CrNbS<sub>4</sub>, freestanding sheet / LDA / magnetic moment: 0.00 μ_B/atom
MoTe<sub>4</sub>V [P-6m2, No. 187], on the lattice of TaMoTe4 / LDA / magnetic moment: 0.10 μ_B/atom
CuMnCrF6 [P-31c] / PBE+U / magnetic moment: 0.89 μ_B/atom
Mn2IrPd [C2/m], +2% biaxial strain in the (001) plane, other dimensions held / PBE / magnetic moment: 0.00 μ_B/atom